Computed values

formula, symmetry, system, method, remark, result
PbGeSi4, Imm2, -, DFT (PBEsol), doubtful: the gap is so narrow that the bands may be crossed or inverted, calculated smallest direct gap 0.048 eV
HgZnBiBr, P3m1, -, LAK, -, density of states within about 0.2 eV of the Fermi level 0.171 states/eV per atom; mean Fermi velocity 3.322 10⁵ m/s
CrSi4NbN6, P-3m1, -, HSEsol, -, net moment 0.39 μB per atom
MnFeNi6, P4/mmm, -2.4% (001) biaxial strain, DFT (PBEsol), -, "density of states within about 0.2 eV of the Fermi level 0.773 states/eV per atom; spin polarisation near the Fermi level -31.84 %; largest spin moment on one atom 3.143 μB; energy relative to the unstrained cell 12.04 meV/atom; mean in-plane stress, positive in tension -7.909 GPa"